Formula & Space group & System & Method & Surface energy [J/m2] \\
\hline
BaCu2Sb2 & I4/mmm & (101) surface, ending in half a plane of Ba over Cu, Sb and Cu & r2SCAN meta-GGA & 0.6 \\
Ca3Al2P4 & C2/c & (10-1) surface, ending in Al over CaP & r2SCAN meta-GGA & 0.7 \\
SrP$_2$O$_6$(0 1 1) slab & P2$_1$/c & terminated by O over PO$_2$ & r2SCAN meta-GGA & 0.6 \\
beta-CuSe(0 1 0) slab & - & terminated by Cu over a half-occupied layer of Se, 2 Cu and 2 Se & r2SCAN meta-GGA & 0.3 \\
ScMnAsO(1 0 2) slab & P4/nmm & terminated by MnO over As & r2SCAN meta-GGA & 0.7 \\
Ga$_2$SeS(0001) slab & P-3m1 & terminated by Se over Ga & r2SCAN+rVV10 & 0.1 \\
cubic Sr$_2$Si(1 1 0) slab & Fm-3m & terminated by Sr$_2$Si over Sr$_2$Si & r2SCAN meta-GGA & 0.7 \\
TiVP(0 0 1) slab & Pnma & terminated by Ti over P & r2SCAN meta-GGA & 2.5 \\
NiPdSi$_2$(1 1 0) slab & Pmc2$_1$ & terminated by Si over Si and NiPd & r2SCAN meta-GGA & 1.4 \\
Cd$_4$SeS$_3$(11-20) slab & R3m & terminated by Cd$_4$SeS$_3$ over Cd$_4$SeS$_3$ & r2SCAN+rVV10 & 0.5 \\
K$_2$SrNb$_6$Cl$_{18}$(10-11) slab & R-3 & terminated by a half-occupied layer of Sr over Cl & r2SCAN meta-GGA & 0.3 \\
C15 NbBe$_2$(1 1 0) slab & - & terminated by a half-occupied layer of Be over NbBe & r2SCAN meta-GGA & 2.7 \\
β-CoAl(1 1 0) slab & - & terminated by CoAl over CoAl & r2SCAN meta-GGA & 2.4 \\
La$_6$Mg$_5$Ga(0 0 1) slab & Cmmm & terminated by a half-occupied layer of Mg over 3 La & r2SCAN meta-GGA & 0.9 \\
Sc$_3$FeSi$_3$(1 0 0) slab & C2/m & terminated by a half-occupied layer of Sc over a half-occupied layer of Si, a half-occupied layer of Si, a half-occupied layer of ScFe, a half-occupied layer of ScFe, a half-occupied layer of Si, Si, Sc, a half-occupied layer of Si, a half-occupied layer of Sc and Sc & r2SCAN meta-GGA & 1.7 \\
Dy$_2$AuAl$_6$Si$_4$(10-14) slab & R-3m & terminated by Si over DyAl$_2$ & r2SCAN meta-GGA & 1.1 \\